Compound & Symmetry & Method & Formation energy referenced to the Cm phases of Pb$_4$CdSe$_2$Te$_3$ and Pb$_4$CdS$_2$Te$_3$ [meV atom⁻¹] \\
\hline
Pb4CdSeSTe3 & Cm & GGA-PBEsol & 2.909 \\